Calculated properties

According to PBEsol, ordered GeSe0.25Te0.75 [#8] has a cell volume per atom of 25.0 Å3/atom.
At the r²SCAN level, CrPd2Te4 [#12] (parallel spin alignment) shows a cell volume per atom of 23.6 Å3/atom.